Task: estimate the GGA-PBEsol result for a neutral In-on-P antisite (site 6 of 8) in In3Al5P8 (space group Cm) (32-atom cell) (remark: doubtful).
Answer: net spin moment of the cell 0.222 μB and largest spin moment on one atom 0.018 μB

Task: estimate the LDA result for the point defect Pᵢ⁰ in CuAu-ordered GaP₀.₅As₀.₅ (32-atom host supercell).
Answer: net spin moment of the cell 0.926 μB and largest spin moment on one atom 0.274 μB

Task: estimate the rVV10 result for the point defect V_W⁰ (next to 6 Te) in hexagonal S1 Te1 W1 (space group #187) (36-atom host supercell) (remark: doubtful).
Answer: net spin moment of the cell 0.337 μB and largest spin moment on one atom 0.025 μB

Q: What does GGA-PBEsol give for the point defect Pb_In in monoclinic scandium indium nitride Sc₂InN₃ (space group #12) (doped with 25% lead) (remark: doubtful: the moment doesn't fit the electron count, so bands are partly filled on this k-mesh)?
A: The net spin moment of the cell is 0.854 μB and the largest spin moment on one atom is 0.195 μB.

Q: What does PBE+D3(BJ) give for the point defect In_Ge (4-fold site) in gamma-Ge₃N₄ (doped with 16.7% indium)?
A: The net spin moment of the cell is 1 μB and the largest spin moment on one atom is 0.076 μB.

Q: What does r²SCAN give for the point defect C_N (site 1 of 2) in monoclinic N2 O1 Ti2 (space group #9) (doped with 25% carbon)?
A: The net spin moment of the cell is 1 μB and the largest spin moment on one atom is 0.320 μB.

Task: estimate the LDA result for the point defect V_Cd⁰ in tetragonal ordered Cd₀.₅Zn₀.₅Se (space group #115) (32-atom host supercell) (remark: doubtful: the moment doesn't fit the electron count, so bands are partly filled on this k-mesh).
Answer: net spin moment of the cell 0.712 μB and largest spin moment on one atom 0.044 μB

Task: estimate the GGA-PBE result for the point defect V_W⁰ in tetragonal ordered W₀.₅Mo₀.₅O₃ (space group #99) (32-atom host supercell) (remark: doubtful).
Answer: net spin moment of the cell 3.984 μB and largest spin moment on one atom 1.745 μB

Q: What does AM05 give for the point defect N_O (next to 2 Zr) in monoclinic ordered PbZr₀.₅Ti₀.₅O₃ (space group #6) (1 of 18 replaced)?
A: The net spin moment of the cell is 1 μB and the largest spin moment on one atom is 0.710 μB.

Task: estimate the LDA result for the point defect Ga_P⁰ (next to 4 Al) in orthorhombic ordered Ga₀.₂Al₀.₈P (space group #44) (30-atom host supercell) (remark: doubtful: the moment doesn't fit the electron count, so bands are partly filled on this k-mesh).
Answer: net spin moment of the cell 0.608 μB and largest spin moment on one atom 0.081 μB

Task: estimate the GGA-PBEsol result for Ni substituting for Co in Ir3Co3Al2 (space group P-6m2) (11.1% Ni) (remark: doubtful).
Answer: net spin moment of the cell 11.82 μB

Task: estimate the HSE03 result for the point defect V_Mn⁰ in hexagonal manganese boride MnB₂ (space group #191) (24-atom host supercell).
Answer: net spin moment of the cell 4.091 μB and largest spin moment on one atom 3.400 μB